DFT results

crystal  case  method  ⁶⁹Ga quadrupolar coupling constant CQ [MHz]  asymmetry of the EFG tensor  site spin magnetisation (Voronoi-cell integration) [electrons]  integrated s spin density inside the atomic PAW sphere [electrons]  integrated p spin density inside the atomic PAW sphere [electrons]
wurtzite GaN  defect pair of Mn incorporated on the Ga sublattice and O incorporated on the N sublattice, charge +1, spin 2, about Cs symmetry, nucleus: Ga with 4 N at 1.94 to 1.98 Å, 3.24 Å from the atom with the most spin  DFT-HSE06  8.73  0.12  0.007  0.003  0.005